Computed values

Task: estimate the DFT-r2SCAN result for Pt substituting for Au in AuGa (Pnma) (1 in 16).
Answer: substitution energy -1.11 eV

Q: What does DFT-PBEsol give for a Ti atom occupying a Ge lattice site in monoclinic Ge2N2O (Cm) (substituted fraction x = 1/12) (remark: doubtful: it relaxed to a cell whose proportions differ from the given one's by over 8%)?
A: The substitution energy is -2.84 eV.

Q: What does PET-OMat-S (machine-learned potential) give for a Cu atom occupying a Mn lattice site in monoclinic In2MnS2Se2 (Cm) (substituted fraction x = 1/4) (remark: doubtful)?
A: The substitution energy is 0.76 eV.

Q: What does SevenNet-l3i5 (machine-learned potential) give for a P atom occupying a Se lattice site (site 1 of 3) in monoclinic Mo3Se6Te2W (Cm) (substituted fraction x = 1/12) (remark: doubtful: it includes the strain energy of another functional's geometry)?
A: The substitution energy is 0.50 eV.

Q: What does DFT-r2SCAN give for a H atom occupying an O lattice site (2-fold site) in monoclinic ZnMoO4 (zinc molybdenum oxide) (P2/c) (substituted fraction x = 1/16)?
A: The substitution energy is 3.94 eV.

Task: estimate the DFT (LDA) result for Hg substituting for Al (site 1 of 2) in Ga3Al2BAs6 (P3m1) (1 in 6) (remark: doubtful: it includes the strain energy of another functional's geometry).
Answer: substitution energy 1.82 eV

Q: What does DFT-r2SCAN give for In substituting for Ge in ZrGeO4 (C2/c) (1 in 4)?
A: The substitution energy is 2.87 eV.

Task: estimate the r²SCAN+SOC result for a Si atom occupying an Al lattice site (next to 6 Al, 2 Cu and 6 Ru) in monoclinic Al6CuRu5 (C2/m) (substituted fraction x = 1/12).
Answer: substitution energy -0.32 eV

Task: estimate the DFT-HSE06 result for a Hf atom occupying a Ta lattice site in tetragonal Pd6TaV (P4/mmm) (substituted fraction x = 1/4).
Answer: substitution energy -1.87 eV

Q: What does DFT-HSE06 give for a Cd atom occupying an Au lattice site (next to 3 Au) in orthorhombic Au3CuLa2 (Pmm2) (substituted fraction x = 1/12)?
A: The substitution energy is 0.67 eV.

Task: estimate the DFT-PBEsol result for a Cr atom occupying a Fe lattice site in tetragonal FePt2Zn (P4/mmm) (substituted fraction x = 1/8) (remark: doubtful).
Answer: substitution energy -0.11 eV

Task: estimate the MACE-MPA-0+D3(BJ) (machine-learned potential) result for S substituting for P (next to 4 Al) in GaAlPSb (P-4m2) (1 in 8).
Answer: substitution energy -0.52 eV

Q: What does DFT-r2SCAN give for a N atom occupying an O lattice site (site 2 of 3) in orthorhombic Ni3V2O8 (nickel orthovanadate) (Cmce) (substituted fraction x = 1/16)?
A: The substitution energy is 4.33 eV.

Task: estimate the PET-OMat-S (machine-learned potential) result for an In atom occupying a Pb lattice site (site 1 of 4) in trigonal Pb4Se5Sn2Te (P3m1) (substituted fraction x = 1/12).
Answer: substitution energy 0.31 eV

Q: What does DFT-PBEsol give for an Ag atom occupying a Pt lattice site in tetragonal MnPt2Zr (I4/mmm) (substituted fraction x = 1/16)?
A: The substitution energy is 1.64 eV.

Task: estimate the DFT-HSE06 result for a Ti atom occupying a Zr lattice site (13-fold site) in tetragonal OSn2Zr6 (P4/mnc) (substituted fraction x = 1/24).
Answer: substitution energy 0.46 eV

Q: What does SevenNet-l3i5+D3(BJ) (machine-learned potential) give for a Bi atom occupying a P lattice site in chalcopyrite cadmium germanium diphosphide (I-42d) (substituted fraction x = 1/16)?
A: The substitution energy is 1.01 eV.

Q: What does DFT-r2SCAN give for a Fe atom occupying an Ir lattice site (next to 6 Ir, 2 Ru and 5 Si) in orthorhombic Ir3RuSi2 (Pmc21) (substituted fraction x = 1/12)?
A: The substitution energy is 0.52 eV.

Task: estimate the DFT-r2SCAN result for a Ga atom occupying an Al lattice site in rhombohedral Al3Ca2Pd (R-3m) (substituted fraction x = 1/12).
Answer: substitution energy -0.18 eV

Q: What does r²SCAN+D3(BJ) give for a Bi atom occupying a Hg lattice site in monoclinic CdHg2S3 (C2) (substituted fraction x = 1/8)?
A: The substitution energy is 0.82 eV.

Task: estimate the DFT-r2SCAN result for a Cu atom occupying a Cd lattice site in orthorhombic CdCs2S2 (Ibam) (substituted fraction x = 1/6).
Answer: substitution energy 1.70 eV

Q: What does r²SCAN+rVV10 give for an I atom occupying a S lattice site (3-fold site) in marrite (AgAsPbS3) (substituted fraction x = 1/12)?
A: The substitution energy is 0.63 eV.

Q: What does DFT-HSE06 give for a Cu atom occupying a Ge lattice site (4-fold site) in orthorhombic Ge3InIr4Sr2 (C222) (substituted fraction x = 1/9) (remark: doubtful: it includes the strain energy of another functional's geometry)?
A: The substitution energy is 0.73 eV.

Q: What does DFT (LDA) give for a Ge atom occupying an O lattice site in antifluorite dilithium oxide (substituted fraction x = 1/16) (remark: doubtful: it includes the strain energy of another functional's geometry)?
A: The substitution energy is 10.45 eV.